| Crystal | Symmetry | System | Theory | Remark | Result | expt. |
|---|---|---|---|---|---|---|
| Hf2TaTi3N6 | No. 155 | - | r2SCAN-L | - | calculated band gap 0.0 eV | - |
| La3Y3Au4Zn2 | I4/mmm | - | DFT (r2SCAN) | - | density 8.914 g/cm³; mean distance to the nearest neighbour 3.142 Å; lattice constant a 5.214 Å; lattice constant c 21.95 Å; mean distance from Y to its 8 nearest neighbours 3.186 Å; mean distance from La to its 8 nearest neighbours 3.185 Å | - |
| anatase-type ZrO2 | No. 141 | at 8 GPa | hybrid DFT (HSE06) | - | lattice constant a 3.963 Å; lattice constant c 10.48 Å; density 4.975 g/cm³; mean distance to the nearest neighbour 2.043 Å; shortest distance from O to its first shell of neighbours 2.043 Å; longest distance from O to its first shell of neighbours 2.123 Å | ZrO2 (phase not stated) at ambient pressure: density = 5.8 g/cm³ (ceramic, 298 K) |
| HfRuIBr5 | Cm | - | rVV10 | - | bulk modulus 18 GPa | - |
| tetragonal SrHfO3 | I4/mcm | +3% biaxial strain in the (001) plane, other dimensions held | HSE06+BSE | - | binding energy of the lowest direct exciton 0.547 eV; refractive index at 589 nm with excitons 2.128 | - |
| W2RuPt | Pmmm | - | DFT (r2SCAN) | - | density of states within about 0.2 eV of the Fermi level 0.509 states/eV per atom; mean Fermi velocity 5.431 10⁵ m/s; Drude plasma energy (mean over directions) 6.116 eV; resistivity times mean free path, ρλ (mean over directions) 9.188 10⁻¹⁶ Ω m² | - |
| Cu2SnS3 | No. 44 | - | DFT (LDA) | without LO-TO splitting | top optical phonon 348 cm-1 | - |
| PbS2 | No. 186 | - | rVV10 | doubtful: it relaxed to a cell whose proportions differ from the given one's by over 8% | volume 25 Å³/atom | - |
| ordered Ge0.8Sn0.2Se0.6Te0.4 | No. 160 | - | DFT (PBEsol) | without LO-TO splitting | top optical phonon 181 cm-1 | - |
| Sr2AuSb | Fm-3m | - | DFT (r2SCAN) | - | lowest optical phonon at the zone centre (negative if imaginary) 44.84 cm⁻¹; mean lattice thermal conductivity at 300 K 0.882 W/(m K); mean lattice thermal conductivity at 300 K with a single isotope of each element 0.883 W/(m K) | - |
| MgTa2Ti | P4/mmm | - | DFT (r2SCAN) | without LO-TO splitting | top optical phonon 252 cm-1 | - |
| ordered In0.5Ga0.5YN2 | No. 160 | - | MS0 | - | hole mass (harmonic mean over directions) 0.359 m_e | - |
| CTe2 | No. 205 | at 3 GPa | rVV10 | - | volume 29 Å³/atom | - |
| Mg2CdHgS2Se2 | Pmm2 | +1.5% biaxial strain in the (010) plane | DFT (LDA) | - | calculated smallest direct gap 1.082 eV | - |
| NbIr7 | No. 225 | - | MACE-MPA-0 (machine-learned potential) | - | energy of formation -0.3 eV/atom | - |
| LaCN2F | No. 11 | - | DFT (r2SCAN) | - | mean distance from F to its 14 nearest neighbours 2.756 Å | - |
| Sb2SO6 | No. 15 | -2.25% biaxial strain in the (010) plane, other dimensions held | PBE0-1/3 | - | calculated band gap 5.6 eV | - |
| Ta2Ni4AlGe5 | No. 139 | - | hybrid DFT (HSE06) | - | density of states within about 0.4 eV of the Fermi level 0.360 states/eV per atom | - |
| La4Sc2O9 | No. 164 | on the lattice of La4Y2O9 | DD-RSH-CAM | - | calculated band gap 6.0 eV | - |
| ordered Hf0.5Ti0.5S2 | No. 31 | - | TPSS | doubtful: it includes the strain energy of another functional's geometry | energy of formation -1.3 eV/atom | - |
| GaAlBiSb | No. 9 | +1.5% shear strain between [001] and [010] | DFT (PBEsol) | without LO-TO splitting | top optical phonon 303 cm-1 | - |
| Ti3AuN | Pm-3m | +2% biaxial strain in the (001) plane | DFT (r2SCAN) | - | density of states within about 0.2 eV of the Fermi level 0.596 states/eV per atom; spin polarisation near the Fermi level 45.51 %; largest spin moment on one atom 0.310 μB; energy relative to the unstrained cell 7.652 meV/atom; mean in-plane stress, positive in tension 5.665 GPa | - |
| Mg2Zn3S4Se | Imm2 | - | DFT (r2SCAN) | - | static permittivity 8 | - |
| SnPb3S3Se | No. 160 | - | DFT (LDA) | - | bulk modulus 63 GPa | - |
| TiSnPtS6 | R3 | at 8 GPa | r2SCAN+D3(BJ) | doubtful | lowest optical phonon at the zone centre (negative if imaginary) -68.89 cm⁻¹ | - |
| RbAgBr2 | No. 166 | - | DFT (PBEsol) | - | energy of formation -1.1 eV/atom | - |
| ordered RbVBr0.5Cl2.5 | No. 38 | - | DFT (LDA) | not the ground state; doubtful: it includes the strain energy of another functional's geometry | energy of formation -1.7 eV/atom | - |
| TiHfPtSe6 | No. 149 | - | vdW-DF2 | - | hole mass (harmonic mean over directions) 0.351 m_e | - |
| SrHfAu2 | P4/mmm | - | HISS | - | lowest optical phonon at the zone centre (negative if imaginary) 68.41 cm⁻¹ | - |
| C11b Ti2Pd | - | -1.5% biaxial strain in the (110) plane | hybrid DFT (HSE06) | - | lowest optical phonon at the zone centre (negative if imaginary) 151.3 cm⁻¹ | - |
| Ti2V3C4 | No. 12 | - | DFT (r2SCAN) | - | shortest distance from C to its first shell of neighbours 1.970 Å; longest distance from C to its first shell of neighbours 2.147 Å | - |
| HfMnRu2 | No. 123 | - | DFT (r2SCAN) | - | density of states within about 0.2 eV of the Fermi level 0.467 states/eV per atom; mean Fermi velocity 4.742 10⁵ m/s; spin polarisation near the Fermi level 53.44 %; largest spin moment on one atom 3.757 μB | - |